Computed values

ordered BaMgSi0.75Ge0.25 (Pm) was studied in HSE06 (remark: doubtful: it includes the strain energy of another functional's geometry), where its ΔE_mix vs. Pnma BaMgSi and Pnma BaMgGe equals -0.012 meV/atom.